Relaxed structures from a DFT study of Tl on Si's site at the Frank partial of interstitial type in Si (Fd-3m)

They can include metastable forms and reference structures, such as a clean host or a free molecule. Learned potentials proposed many of the starting structures, and made any amorphous part.

The defect in the dipole's cell (Si623Tl, charge +1), relaxed in r2SCAN:
624
Lattice="20.0514 -20.3168 -0.0005 20.2121 20.3168 -0.0013 0 0 15.3992" pbc="T T T"
Si 25.358 -12.396 0.019
Si 18.646 -9.761 0.017
Si 14.124 -9.151 0.004
Si 20.895 -9.019 0.036
Si 14.139 -6.762 0.042
Si 25.561 6.811 0.036
Si 18.8 9.018 0.036
Si 25.577 9.2 -0.001
Si 21.046 9.772 0.014
Si 14.338 12.39 0.021
Si 25.373 -10.053 0.054
Si 27.66 -9.531 0.096
Si 27.655 -7.149 0.11
Si 20.917 -6.67 0.072
Si 29.922 -6.578 0.123
Si 23.196 -5.995 0.09
Si 16.375 -5.894 0.064
Si 23.235 -3.626 0.122
Si 16.388 -3.516 0.113
Si 25.525 -2.945 0.139
Si 11.801 -2.811 0.119
Si 18.668 -2.737 0.12
Si 21.044 2.752 0.116
Si 27.918 3.11 0.088
Si 23.32 3.539 0.103
Si 16.454 3.601 0.133
Si 23.332 5.921 0.057
Si 16.497 5.976 0.094
Si 9.777 6.556 0.128
Si 18.776 6.667 0.072
Si 12.043 7.133 0.115
Si 12.04 9.513 0.098
Si 14.323 10.047 0.056
Si 29.944 -4.182 0.175
Si 25.458 -0.563 0.163
Si 18.719 -0.366 0.181
Si 21 0.379 0.174
Si 14.168 2.891 0.162
Si 9.758 4.16 0.174
Si 14.177 0.471 0.274
Si 11.914 -0.296 0.425
Tl 27.908 0.498 0.581
Si 8.293 -1.336 1.473
Si 31.383 1.369 1.52
Si 6.005 -1.132 1.601
Si 33.668 1.149 1.629
Si 33.716 -1.114 1.688
Si 5.948 1.128 1.66
Si 3.837 1.959 1.744
Si 37.798 1.982 1.74
Si 22.077 18.352 1.737
Si 19.734 -19.145 1.757
Si 17.558 -15.993 1.842
Si 6.383 -4.76 1.842
Si 8.502 -3.63 1.84
Si 35.83 -1.956 1.75
Si 31.19 3.678 1.839
Si 33.311 4.796 1.846
Si 22.126 16.011 1.838
Si 19.928 19.16 1.757
Si 24.115 -16.059 1.873
Si 19.753 -15.203 1.859
Si 26.442 -13.253 1.943
Si 13.084 -13.193 1.872
Si 19.753 -12.872 1.9
Si 15.268 -12.224 1.892
Si 21.988 -12.146 1.92
Si 15.276 -9.867 1.927
Si 10.812 -9.559 1.894
Si 17.505 -9.015 1.946
Si 10.857 -7.183 1.889
Si 33.335 -4.749 1.911
Si 35.628 -4.257 1.875
Si 6.361 4.739 1.899
Si 28.841 7.246 1.894
Si 22.195 9.036 1.942
Si 28.887 9.618 1.895
Si 24.42 9.902 1.923
Si 17.706 12.149 1.92
Si 24.428 12.257 1.887
Si 19.938 12.883 1.898
Si 13.255 13.243 1.948
Si 26.612 13.232 1.866
Si 19.933 15.214 1.857
Si 28.741 -10.447 2.027
Si 22.01 -9.811 1.959
Si 24.287 -9.189 1.982
Si 31.004 -7.509 2.037
Si 24.309 -6.827 2.015
Si 17.523 -6.653 1.985
Si 26.592 -6.212 2.039
Si 12.981 -6.026 1.97
Si 19.787 -5.881 2.002
Si 12.97 -3.591 2.034
Si 19.823 -3.516 2.039
Si 15.232 -2.736 2.045
Si 24.497 2.761 2.021
Si 19.889 3.529 2.037
Si 26.732 3.697 2.042
Si 19.919 5.893 1.999
Si 26.706 6.111 1.988
Si 13.11 6.2 2.043
Si 22.18 6.673 1.98
Si 15.39 6.821 2.016
Si 8.695 7.49 2.038
Si 15.412 9.184 1.983
Si 17.686 9.814 1.958
Si 10.958 10.43 2.026
Si 26.632 -3.806 2.074
Si 22.117 -2.79 2.052
Si 22.163 -0.411 2.093
Si 17.577 0.422 2.113
Si 24.459 0.351 2.119
Si 17.601 2.797 2.059
Si 10.792 3.153 2.134
Si 13.072 3.795 2.078
Si 28.927 -3.21 2.167
Si 15.308 -0.342 2.17
Si 10.874 0.716 2.425
Si 28.931 -0.829 2.598
Si 8.82 -0.067 3.336
Si 30.926 0.072 3.404
Si 5.025 -1.922 3.548
Si 32.578 -1.597 3.64
Si 7.146 1.598 3.581
Si 34.652 1.944 3.573
Si 20.748 -18.341 3.687
Si 2.869 -1.154 3.653
Si 36.828 -1.144 3.675
Si 2.836 1.158 3.669
Si 36.803 1.17 3.66
Si 18.918 18.353 3.687
Si 20.828 -16 3.78
Si 23.046 -15.263 3.801
Si 16.467 -15.225 3.773
Si 23.077 -12.95 3.842
Si 16.432 -12.903 3.812
Si 18.645 -12.097 3.829
Si 11.957 -10.222 3.819
Si 9.708 -6.531 3.804
Si 5.178 -4.21 3.758
Si 9.726 -4.142 3.789
Si 32.257 -3.885 3.832
Si 7.443 3.881 3.821
Si 29.968 4.182 3.789
Si 34.511 4.236 3.761
Si 29.99 6.574 3.803
Si 32.125 7.731 3.8
Si 27.738 10.269 3.82
Si 21.05 12.113 3.826
Si 27.783 12.63 3.798
Si 23.26 12.927 3.809
Si 16.616 12.951 3.843
Si 23.221 15.248 3.769
Si 16.645 15.265 3.804
Si 18.859 16.01 3.779
Si 25.358 -12.396 3.869
Si 25.374 -10.054 3.905
Si 18.651 -9.757 3.868
Si 27.659 -9.528 3.948
Si 14.119 -9.159 3.855
Si 20.9 -9.01 3.887
Si 14.137 -6.768 3.891
Si 20.926 -6.659 3.923
Si 23.206 -5.974 3.941
Si 16.373 -5.897 3.914
Si 23.329 3.53 3.945
Si 23.332 5.917 3.906
Si 16.498 5.976 3.944
Si 18.776 6.667 3.921
Si 25.551 6.828 3.903
Si 18.8 9.018 3.885
Si 25.573 9.212 3.86
Si 12.041 9.514 3.948
Si 21.046 9.772 3.864
Si 14.325 10.046 3.907
Si 14.339 12.388 3.874
Si 27.66 -7.147 3.962
Si 29.932 -6.591 3.989
Si 29.951 -4.206 4.046
Si 23.252 -3.598 3.977
Si 16.388 -3.517 3.962
Si 25.54 -2.891 4.002
Si 11.801 -2.811 3.969
Si 18.668 -2.738 3.968
Si 18.726 -0.367 4.023
Si 21.009 0.378 4.015
Si 21.049 2.751 3.962
Si 27.906 2.84 3.956
Si 14.168 2.89 4.011
Si 16.455 3.601 3.981
Si 9.757 4.16 4.024
Si 9.777 6.556 3.978
Si 12.043 7.133 3.964
Si 25.551 -0.469 4.097
Si 14.177 0.471 4.122
Si 11.914 -0.297 4.273
Si 27.812 0.297 4.318
Si 8.29 -1.336 5.323
Si 31.424 1.366 5.361
Si 6.001 -1.132 5.452
Si 5.943 1.128 5.511
Si 33.702 1.149 5.49
Si 19.74 -19.145 5.611
Si 35.865 -1.956 5.616
Si 33.766 -1.113 5.562
Si 3.831 1.957 5.598
Si 37.807 1.982 5.596
Si 22.075 18.353 5.589
Si 19.925 19.162 5.611
Si 24.114 -16.061 5.723
Si 17.559 -15.993 5.693
Si 19.754 -15.202 5.71
Si 13.084 -13.199 5.721
Si 19.754 -12.871 5.75
Si 15.267 -12.226 5.741
Si 10.81 -9.566 5.742
Si 10.857 -7.188 5.737
Si 6.381 -4.758 5.693
Si 35.63 -4.255 5.727
Si 8.501 -3.629 5.69
Si 31.195 3.664 5.689
Si 6.36 4.738 5.749
Si 33.311 4.792 5.695
Si 28.839 7.225 5.736
Si 28.887 9.604 5.74
Si 24.425 12.262 5.741
Si 19.938 12.883 5.747
Si 26.61 13.235 5.718
Si 19.934 15.215 5.708
Si 22.125 16.014 5.688
Si 26.441 -13.255 5.793
Si 21.989 -12.145 5.77
Si 15.275 -9.869 5.776
Si 22.012 -9.81 5.808
Si 24.288 -9.185 5.831
Si 17.504 -9.016 5.796
Si 17.522 -6.655 5.835
Si 12.98 -6.028 5.819
Si 33.336 -4.743 5.756
Si 19.918 5.892 5.849
Si 26.719 6.06 5.814
Si 22.179 6.67 5.828
Si 22.194 9.034 5.792
Si 15.412 9.182 5.833
Si 17.686 9.814 5.808
Si 24.416 9.908 5.779
Si 17.706 12.149 5.77
Si 13.257 13.247 5.799
Si 28.742 -10.449 5.875
Si 31.009 -7.518 5.895
Si 24.311 -6.822 5.863
Si 26.593 -6.206 5.887
Si 19.784 -5.882 5.851
Si 26.63 -3.798 5.92
Si 12.97 -3.593 5.883
Si 19.818 -3.518 5.889
Si 22.107 -2.788 5.902
Si 15.232 -2.737 5.894
Si 17.602 2.796 5.907
Si 24.476 2.752 5.882
Si 19.89 3.528 5.884
Si 26.733 3.618 5.871
Si 13.072 3.793 5.926
Si 13.111 6.198 5.891
Si 15.39 6.82 5.866
Si 8.694 7.489 5.888
Si 10.96 10.425 5.881
Si 28.907 -3.154 5.984
Si 22.136 -0.411 5.951
Si 15.31 -0.342 6.017
Si 17.58 0.42 5.957
Si 24.403 0.354 5.989
Si 10.792 3.152 5.982
Si 28.819 -0.709 6.309
Si 10.874 0.716 6.272
Si 8.821 -0.066 7.184
Si 30.868 0.079 7.206
Si 5.021 -1.92 7.4
Si 7.147 1.597 7.429
Si 34.665 1.947 7.432
Si 20.743 -18.342 7.547
Si 32.536 -1.588 7.461
Si 2.862 -1.155 7.508
Si 36.844 -1.142 7.542
Si 2.831 1.157 7.525
Si 36.813 1.171 7.518
Si 20.828 -16 7.631
Si 16.468 -15.223 7.624
Si 5.176 -4.208 7.608
Si 9.726 -4.144 7.637
Si 29.965 4.177 7.634
Si 34.512 4.238 7.613
Si 32.123 7.727 7.647
Si 27.783 12.624 7.644
Si 23.219 15.253 7.62
Si 18.86 16.01 7.631
Si 18.928 18.352 7.55
Si 23.045 -15.264 7.65
Si 23.077 -12.95 7.692
Si 16.433 -12.902 7.662
Si 25.357 -12.396 7.718
Si 18.645 -12.097 7.678
Si 11.956 -10.225 7.667
Si 18.651 -9.757 7.717
Si 14.118 -9.161 7.703
Si 20.899 -9.01 7.736
Si 14.136 -6.769 7.741
Si 9.708 -6.534 7.652
Si 32.252 -3.879 7.673
Si 7.443 3.881 7.67
Si 29.987 6.568 7.65
Si 25.562 6.797 7.735
Si 18.798 9.018 7.735
Si 25.578 9.191 7.699
Si 21.044 9.772 7.713
Si 27.739 10.26 7.664
Si 21.048 12.113 7.676
Si 14.341 12.389 7.722
Si 23.255 12.934 7.658
Si 16.618 12.951 7.694
Si 16.647 15.264 7.654
Si 25.374 -10.053 7.753
Si 27.659 -9.529 7.795
Si 27.657 -7.147 7.807
Si 20.924 -6.66 7.772
Si 29.922 -6.569 7.824
Si 23.204 -5.973 7.79
Si 16.371 -5.898 7.763
Si 23.246 -3.597 7.825
Si 16.385 -3.518 7.811
Si 25.531 -2.888 7.848
Si 11.8 -2.812 7.817
Si 18.664 -2.739 7.817
Si 21.04 2.75 7.814
Si 27.895 2.837 7.812
Si 23.318 3.534 7.801
Si 16.455 3.6 7.83
Si 23.33 5.915 7.757
Si 16.497 5.975 7.793
Si 9.778 6.554 7.827
Si 18.774 6.667 7.77
Si 12.044 7.127 7.814
Si 12.044 9.504 7.797
Si 14.325 10.046 7.756
Si 29.94 -4.17 7.869
Si 25.517 -0.464 7.949
Si 18.714 -0.367 7.877
Si 20.99 0.378 7.868
Si 14.168 2.89 7.86
Si 9.757 4.158 7.873
Si 14.176 0.47 7.969
Si 11.914 -0.297 8.121
Si 27.768 0.314 8.13
Si 8.293 -1.336 9.17
Si 31.388 1.365 9.181
Si 6.004 -1.132 9.301
Si 33.67 1.151 9.326
Si 33.724 -1.111 9.393
Si 5.948 1.128 9.361
Si 3.837 1.957 9.447
Si 22.073 18.353 9.448
Si 19.729 -19.145 9.472
Si 17.558 -15.994 9.544
Si 6.382 -4.758 9.54
Si 8.502 -3.63 9.539
Si 35.832 -1.951 9.463
Si 37.791 1.98 9.464
Si 31.19 3.663 9.534
Si 33.307 4.793 9.544
Si 22.125 16.013 9.541
Si 19.923 19.161 9.475
Si 24.115 -16.061 9.573
Si 19.753 -15.203 9.56
Si 26.441 -13.256 9.642
Si 13.082 -13.198 9.568
Si 19.753 -12.872 9.599
Si 15.265 -12.226 9.589
Si 21.988 -12.146 9.619
Si 15.274 -9.87 9.625
Si 10.809 -9.566 9.59
Si 17.503 -9.017 9.645
Si 10.856 -7.188 9.586
Si 33.333 -4.742 9.597
Si 35.627 -4.253 9.574
Si 6.36 4.737 9.598
Si 28.838 7.225 9.584
Si 22.194 9.035 9.64
Si 28.886 9.604 9.588
Si 24.416 9.907 9.614
Si 17.706 12.149 9.622
Si 24.426 12.261 9.582
Si 19.938 12.883 9.599
Si 13.255 13.248 9.644
Si 26.61 13.234 9.563
Si 19.934 15.214 9.56
Si 28.742 -10.452 9.722
Si 22.01 -9.811 9.657
Si 24.286 -9.188 9.679
Si 31.008 -7.521 9.722
Si 24.308 -6.825 9.71
Si 17.52 -6.656 9.684
Si 26.589 -6.212 9.733
Si 12.979 -6.029 9.669
Si 19.783 -5.883 9.7
Si 12.968 -3.593 9.732
Si 19.814 -3.52 9.739
Si 15.229 -2.737 9.743
Si 24.468 2.752 9.734
Si 19.886 3.53 9.736
Si 26.726 3.62 9.724
Si 19.916 5.893 9.698
Si 26.717 6.062 9.665
Si 13.111 6.198 9.743
Si 22.177 6.672 9.677
Si 15.39 6.819 9.716
Si 8.694 7.487 9.736
Si 15.413 9.182 9.682
Si 17.686 9.813 9.659
Si 10.96 10.422 9.72
Si 26.624 -3.804 9.76
Si 28.9 -3.161 9.823
Si 22.102 -2.79 9.752
Si 22.12 -0.413 9.802
Si 17.569 0.421 9.808
Si 24.383 0.354 9.84
Si 17.598 2.796 9.758
Si 10.792 3.152 9.832
Si 13.072 3.793 9.777
Si 15.303 -0.342 9.867
Si 28.812 -0.714 10.103
Si 10.877 0.715 10.122
Si 8.823 -0.068 11.033
Si 30.839 0.091 11.036
Si 5.03 -1.923 11.249
Si 32.505 -1.589 11.308
Si 7.15 1.597 11.28
Si 34.602 1.939 11.295
Si 20.752 -18.341 11.394
Si 2.874 -1.155 11.358
Si 36.807 -1.144 11.395
Si 2.839 1.157 11.373
Si 36.766 1.171 11.376
Si 18.901 18.354 11.403
Si 20.828 -16 11.481
Si 23.045 -15.264 11.5
Si 16.464 -15.226 11.472
Si 23.076 -12.951 11.541
Si 16.429 -12.904 11.511
Si 18.643 -12.099 11.527
Si 11.956 -10.222 11.516
Si 9.708 -6.531 11.5
Si 5.179 -4.211 11.458
Si 9.727 -4.143 11.486
Si 32.251 -3.885 11.518
Si 7.444 3.881 11.52
Si 29.967 4.183 11.48
Si 34.506 4.236 11.461
Si 29.989 6.576 11.499
Si 32.124 7.731 11.495
Si 25.572 9.21 11.539
Si 27.738 10.268 11.51
Si 21.051 12.112 11.526
Si 27.783 12.629 11.492
Si 23.261 12.927 11.507
Si 16.615 12.953 11.544
Si 23.223 15.247 11.469
Si 16.643 15.267 11.502
Si 18.856 16.01 11.48
Si 25.356 -12.4 11.567
Si 25.371 -10.058 11.601
Si 18.649 -9.759 11.566
Si 27.657 -9.538 11.643
Si 14.118 -9.16 11.552
Si 20.898 -9.013 11.585
Si 14.135 -6.768 11.59
Si 20.921 -6.663 11.621
Si 23.201 -5.979 11.638
Si 16.37 -5.898 11.612
Si 23.327 5.92 11.606
Si 16.497 5.975 11.644
Si 18.776 6.666 11.622
Si 25.549 6.826 11.57
Si 18.8 9.017 11.586
Si 12.041 9.513 11.646
Si 21.046 9.772 11.564
Si 14.324 10.046 11.605
Si 14.338 12.388 11.569
Si 27.654 -7.159 11.651
Si 29.925 -6.603 11.656
Si 29.945 -4.221 11.681
Si 23.241 -3.605 11.673
Si 16.383 -3.519 11.661
Si 25.529 -2.901 11.692
Si 11.801 -2.811 11.668
Si 18.662 -2.74 11.667
Si 18.703 -0.368 11.725
Si 20.974 0.379 11.714
Si 21.038 2.752 11.665
Si 14.167 2.89 11.711
Si 27.892 2.851 11.665
Si 23.316 3.536 11.654
Si 16.454 3.6 11.681
Si 9.758 4.159 11.723
Si 9.778 6.555 11.676
Si 12.043 7.132 11.664
Si 25.498 -0.481 11.785
Si 14.177 0.471 11.823
Si 27.752 0.307 11.933
Si 11.914 -0.297 11.973
Si 8.296 -1.336 13.021
Si 31.292 1.352 13.05
Si 6.008 -1.133 13.151
Si 5.95 1.128 13.211
Si 33.6 1.146 13.199
Si 19.733 -19.146 13.311
Si 35.795 -1.947 13.321
Si 33.671 -1.113 13.255
Si 3.84 1.958 13.296
Si 37.796 1.981 13.296
Si 22.077 18.351 13.29
Si 19.928 19.16 13.312
Si 24.116 -16.06 13.422
Si 17.557 -15.993 13.392
Si 19.753 -15.202 13.409
Si 13.08 -13.195 13.418
Si 19.752 -12.871 13.449
Si 15.265 -12.226 13.439
Si 10.811 -9.559 13.439
Si 10.857 -7.183 13.436
Si 6.384 -4.76 13.392
Si 33.331 -4.749 13.444
Si 35.622 -4.253 13.424
Si 8.503 -3.631 13.389
Si 31.182 3.674 13.389
Si 6.361 4.738 13.449
Si 33.307 4.794 13.391
Si 28.84 7.242 13.428
Si 28.885 9.616 13.434
Si 24.429 12.257 13.436
Si 19.938 12.883 13.447
Si 26.612 13.232 13.415
Si 19.933 15.214 13.407
Si 22.126 16.011 13.388
Si 26.442 -13.254 13.492
Si 21.988 -12.146 13.469
Si 15.274 -9.869 13.475
Si 22.009 -9.811 13.507
Si 24.288 -9.191 13.528
Si 17.503 -9.017 13.494
Si 17.52 -6.655 13.533
Si 12.98 -6.026 13.519
Si 19.783 -5.885 13.55
Si 26.715 3.691 13.547
Si 19.918 5.893 13.549
Si 26.705 6.106 13.491
Si 22.179 6.674 13.529
Si 22.195 9.036 13.491
Si 15.412 9.183 13.532
Si 17.686 9.814 13.508
Si 24.42 9.902 13.47
Si 17.706 12.149 13.469
Si 13.252 13.243 13.493
Si 28.741 -10.45 13.574
Si 31.002 -7.511 13.582
Si 24.307 -6.828 13.559
Si 26.595 -6.226 13.579
Si 26.625 -3.82 13.603
Si 12.969 -3.592 13.583
Si 19.814 -3.521 13.588
Si 28.938 -3.231 13.634
Si 22.104 -2.794 13.601
Si 15.231 -2.736 13.595
Si 22.107 -0.415 13.639
Si 17.599 2.797 13.609
Si 24.476 2.76 13.586
Si 19.887 3.529 13.588
Si 13.072 3.794 13.627
Si 13.11 6.2 13.592
Si 15.39 6.82 13.566
Si 8.695 7.489 13.587
Si 10.957 10.428 13.575
Si 15.307 -0.341 13.721
Si 17.575 0.421 13.664
Si 24.368 0.351 13.672
Si 10.792 3.153 13.683
Si 28.86 -0.837 13.763
Si 10.877 0.717 13.973
Si 8.823 -0.068 14.885
Si 30.775 0.068 14.945
Si 5.028 -1.923 15.097
Si 7.151 1.597 15.13
Si 34.627 1.947 15.118
Si 20.75 -18.34 15.237
Si 32.478 -1.61 15.184
Si 2.872 -1.156 15.203
Si 36.824 -1.144 15.227
Si 2.837 1.157 15.219
Si 36.784 1.171 15.207
Si 18.914 18.351 15.239
Si 20.828 -15.999 15.329
Si 23.046 -15.262 15.35
Si 16.464 -15.226 15.322
Si 5.178 -4.211 15.307
Si 9.727 -4.144 15.338
Si 34.505 4.238 15.309
Si 30.004 4.28 15.335
Si 32.141 7.759 15.348
Si 27.784 12.626 15.344
Si 23.222 15.247 15.318
Si 18.856 16.009 15.328
Si 16.428 -12.904 15.361
Si 23.077 -12.949 15.391
Si 18.642 -12.101 15.377
Si 11.963 -10.203 15.367
Si 9.708 -6.532 15.352
Si 32.259 -3.907 15.376
Si 7.444 3.882 15.37
Si 30.007 6.638 15.352
Si 27.74 10.263 15.365
Si 21.05 12.113 15.375
Si 23.26 12.927 15.357
Si 16.615 12.951 15.391
Si 16.642 15.265 15.35
